DFT results

Within r²SCAN+D3(BJ), the (110) surface of Ti2Pd2GaBi [I-42d] (8.6 Å film) is found to have an E_vac − E_VBM of 4.1 eV.
Within GGA-PBEsol, the (010) surface of Zr2NiS4 [No. 8] (film thickness 7.3 Å) is found to have a surface energy γ of 1.0 J/m^2.